Simulation summary

diplatinum silicide in No. 225 by DFT (PBE) -> incompressibility 209 GPa